Simulation summary

We ran HSE06+D3 on 2H-CrS2 [P63/mmc] (+1.8% shear strain between [11-20] and [0001]) and found that its calculated VBM–CBM gap is 1.29 eV.

When orthorhombic ordered YSb0.2P0.8 [Immm, no. 71] (+6.75% shear, axes [010] and [001]) is calculated with DFT-HSE06, the calculated VBM–CBM gap is 0.00 eV.

When β-Al2TiO5 [Cmcm] is calculated with DFT-PBEsol, the calculated VBM–CBM gap is 2.98 eV.

We ran DFT-HSE06 on orthorhombic LaSrSb2As2 [Amm2, no. 38] and found that its calculated VBM–CBM gap is 0.00 eV.

When orthorhombic ordered K0.5Na0.5Mg0.25Zn0.75P [Fmm2, no. 42] is calculated with DFT-HSE06, the calculated VBM–CBM gap is 1.59 eV.

When orthorhombic GeAsSe [Pnna, no. 52] (under uniaxial strain of +1.5% in the [010] direction) is calculated with r²SCAN+D3(BJ), the calculated VBM–CBM gap is 1.86 eV.

We ran HSEsol on cubic TiS2 [Fd-3m, no. 227] and found that its calculated VBM–CBM gap is 0.00 eV. Measurements on TiS2 (P-3m1) find a band gap of 0.2 eV (approximate, degenerate semiconductor).

When orthorhombic ordered Mg0.25Zn0.75S0.25Se0.75 [Pmm2, no. 25] is calculated with DFT-HSE06, the calculated VBM–CBM gap is 2.81 eV.